Simulation summary

1. CuZn2 (Cmcm): r²SCAN Cu–Zn nearest-neighbor distance 2.59 Å
2. Mg₃RhGa₄ intermetallic (C2/m): r²SCAN Rh–Ga nearest-neighbor distance 2.51 Å, Mg–Rh nearest-neighbor distance 2.68 Å, Mg–Ga nearest-neighbor distance 2.74 Å
3. Nb₃V₃Sn₂ intermetallic (Pmm2): r²SCAN V–V nearest-neighbor distance 2.45 Å, Nb–V nearest-neighbor distance 2.53 Å, Nb–Nb nearest-neighbor distance 2.55 Å, V–Sn nearest-neighbor distance 2.84 Å
4. calcium palladium arsenide (Ca₂Pd₉As₃) (C2/c): r²SCAN Pd–As nearest-neighbor distance 2.45 Å, Ca–Pd nearest-neighbor distance 2.89 Å
5. MgMn3I8 (R-3m): r²SCAN+U+rVV10 Mg–I nearest-neighbor distance 2.92 Å, Mn–I nearest-neighbor distance 2.92 Å
6. sodium magnesium indium selenide (NaMg₂InSe₄) (I-42m): r²SCAN+rVV10 Mg–Se nearest-neighbor distance 2.58 Å, In–Se nearest-neighbor distance 2.59 Å, Na–Se nearest-neighbor distance 2.79 Å
7. Hf₆RuSn₂ intermetallic (P-62m): r²SCAN Hf–Ru nearest-neighbor distance 2.64 Å, Hf–Sn nearest-neighbor distance 3.00 Å
8. sodium strontium zinc sulfide (Na₂SrZn₂S₄) (C2/m): r²SCAN Zn–S nearest-neighbor distance 2.28 Å, Na–S nearest-neighbor distance 2.78 Å, Sr–S nearest-neighbor distance 2.93 Å
9. cesium silver gold iodide (Cs₆AgAu₂I₃) (C2/m): r²SCAN+rVV10 Cs–Au nearest-neighbor distance 3.63 Å, Cs–Ag nearest-neighbor distance 3.70 Å, Cs–I nearest-neighbor distance 3.77 Å
10. Mg2Ga2Te5 (P-3m1): r²SCAN+rVV10 Ga–Te nearest-neighbor distance 2.53 Å, Mg–Te nearest-neighbor distance 2.85 Å
11. Eu2RhIrSn4 (Amm2): r²SCAN Rh–Sn nearest-neighbor distance 2.72 Å, Ir–Sn nearest-neighbor distance 2.75 Å, Eu–Rh nearest-neighbor distance 3.09 Å, Eu–Ir nearest-neighbor distance 3.10 Å
12. Ti₂NbMn₂ intermetallic (Cmcm): r²SCAN Ti–Mn nearest-neighbor distance 2.48 Å, Nb–Mn nearest-neighbor distance 2.53 Å
13. Sr2Ag3In4Ge (P-4m2): r²SCAN Ag–In nearest-neighbor distance 2.72 Å, In–Ge nearest-neighbor distance 2.80 Å, Sr–Ag nearest-neighbor distance 3.52 Å
14. CsAuCl4 (C2/c): r²SCAN+rVV10 Au–Cl nearest-neighbor distance 2.29 Å, Cs–Cl nearest-neighbor distance 3.50 Å
15. La₁₂Ir₆In intermetallic (Im-3): r²SCAN Ir–Ir nearest-neighbor distance 2.74 Å, La–Ir nearest-neighbor distance 2.74 Å, La–In nearest-neighbor distance 3.80 Å
16. Ca₅Si₂As₂ (Cmce): r²SCAN+rVV10 Si–Si nearest-neighbor distance 2.30 Å, Ca–As nearest-neighbor distance 2.95 Å
17. C₁₂H₁₇N₄O₆P (Pmn2₁): r²SCAN+rVV10 P–O nearest-neighbor distance 1.50 Å
18. Mn₂Sc₂GeSiC (Cm): r²SCAN Mn–C nearest-neighbor distance 1.84 Å, Mn–Si nearest-neighbor distance 2.34 Å, Sc–C nearest-neighbor distance 2.39 Å, Mn–Ge nearest-neighbor distance 2.41 Å
19. Nb₂PtZn intermetallic (Pmmm): r²SCAN Nb–Nb nearest-neighbor distance 2.77 Å, Pt–Pt nearest-neighbor distance 2.80 Å, Zn–Zn nearest-neighbor distance 2.80 Å
20. cesium lithium hafnium telluride (Cs₂Li₂HfTe₄) (C222): r²SCAN+rVV10 Hf–Te nearest-neighbor distance 2.71 Å, Li–Te nearest-neighbor distance 2.81 Å, Cs–Te nearest-neighbor distance 3.95 Å
21. yttrium iridium silicide (Y₄Ir₁₃Si₉) (Pmmn): r²SCAN Ir–Si nearest-neighbor distance 2.35 Å, Y–Ir nearest-neighbor distance 3.00 Å, Y–Si nearest-neighbor distance 3.04 Å
22. lanthanum tin carbide (La₉Sn₃C₂) (P-3m1): r²SCAN La–C nearest-neighbor distance 2.47 Å, La–Sn nearest-neighbor distance 3.63 Å
23. gadolinium cobalt hydride (GdCoH₆) (R-3m): r²SCAN Co–H nearest-neighbor distance 1.51 Å, Gd–H nearest-neighbor distance 2.40 Å
24. RuCu4Zn5 (Pmmm): r²SCAN Cu–Zn nearest-neighbor distance 2.53 Å, Ru–Zn nearest-neighbor distance 2.60 Å